| Compound | Space group | Case | Method | Remark | Result |
|---|---|---|---|---|---|
| glassy Ga$_{2}$O$_{3}$ | - | Ga atom (bonded to 5 O; 3.73 Å from the defect) at interstitial H (charge +1; as a hydroxyl; nearest metals Ga at 2.3 Å, Ga at 2.6 Å, Ga at 2.7 Å, Ga at 2.7 Å and Ga at 2.9 Å) | r²SCAN | such values missed their lab check; a learned potential made the glass | quadrupole coupling C_Q of ⁷¹Ga -11.5 MHz; field-gradient asymmetry η 0.57 |
| F/W(110) with 14.2 F per nm² added to the bare surface | - | one impact of a neutral 25 eV Ar atom, incident along the normal, aimed at a point 0.1 Å from the middle of the widest gap between the top atoms, on a line that passes 1.92 Å from F 1.6 Å above the top and 1.74 Å from F 1.2 Å above the top, slab at 0 K, depths below the host's highest atom, negative above it | r2SCAN molecular dynamics | one trajectory, not a mean | kinetic energy of the slab (at 1.2 fs) 0.00 eV; kinetic energy of the slab (at 7.1 fs) 0.00 eV; kinetic energy of the slab (at 13 fs) 0.02 eV; kinetic energy of the slab (at 19 fs) 0.32 eV; kinetic energy of the slab (at 26.8 fs) 2.60 eV; kinetic energy of the slab (at 32.8 fs) 5.23 eV |
| MoP (molybdenum phosphide) | P$\bar{6}$m2 | substitutional Mg on the Mo site, chemical potentials bounded by the elemental phases or spontaneous vacancy formation, competing compounds not considered | r²SCAN | not checked against measurements | solution energy (Mo-rich, Mg from bulk Mg) 1.54 eV; solution energy (P-rich, Mg from bulk Mg) 0.12 eV |
| bare Ge(100)-p(2×2) surface with asymmetric dimers | - | one impact of a neutral 25 eV Ar atom, straight down the normal, aimed 0.78 Å off the Ge atom sitting 3.0 Å below the top and 1.28 Å off the Ge atom sitting 4.4 Å below the top, slab at 0 K | PBEsol on r2SCAN geometries | not checked against measurements; not converged with the k-mesh; one trajectory, not a mean | lasting energy change (of the relaxed slab and whatever left it, at rest, over the untouched slab and the free projectile) 1.71 eV |